In2SeS in Cm, sheet, 2 layers; LDA (remark: doubtful); ionization potential: 6.05 eV
Sn2S2SeTe in P1, neutral Se-on-Sn antisite (site 3 of 4), 24-atom cell; vdW-DF2; DOS within ~0.4 eV of E_F: 0.254 states/eV per atom
V2Nb5 in C2/m, (100) slab, t_film = 9.3 Å; PBEsol; work function Φ: 3.97 eV
WGeSi in I4mm, Si-site As (As_Si), sublattice concentration 1/9; WC (remark: doubtful: it includes the strain energy of another functional's geometry); energy of substitution: 1.04 eV
SnSSe in P3m1, two-dimensional crystal, 2 monolayers; PBE+D3; cleaving energy: 0.28 J m-2
MnO2 (manganese dioxide) in P42nm, O-site H (H_O), sublattice concentration 1/24; PBE0; computed largest eigenvalue gap in the neighborhood of the Fermi level: 1.976 eV; computed energy gap between occupied and unoccupied states: 1.976 eV; total spin magnetic moment of the cell: 1 μB; maximum spin magnetic moment on a single atom: 3.104 μB [experiment: undoped MnO2 (β, P42/mnm): band gap = 0.26 eV]
TiZnSb2 in R3m; PET-OMat-S+D3(BJ) (machine-learned potential); volume: 24.0 Å³/atom
Mo4Se3STe4, two-dimensional crystal; PBE (remark: doubtful: the cell and its end members may not have kept one structure); mixing energy relative to isostructural MoSTe and MoSeTe sheets: -2.032 meV per atom
ordered Sn0.5Ge0.5O2 in Cmmm, neutral vacant Sn site (Va_Sn), 24-atom supercell; PBE; total spin magnetic moment of the cell: 3.926 μB; maximum spin magnetic moment on a single atom: 0.668 μB
beta-Ge3N4 in P63/m, (0001) surface, 7.7 Å film; PBE; electron affinity (EA): 5.07 eV
In3Ru in P42/mnm, (001) slab, t_film = 3.7 Å; PBE; mean nearest-neighbour distance: 2.718 Å; slab thickness between the outermost nuclei: 3.867 Å; minimum interatomic distance: 2.363 Å
GaAs (gallium arsenide), (110) slab, t_film = 8.0 Å; SCAN; ionization potential: 5.18 eV [experiment: ionisation energy = 5.5 eV (zinc blende, single crystal, (110) face, cleaved in UHV)]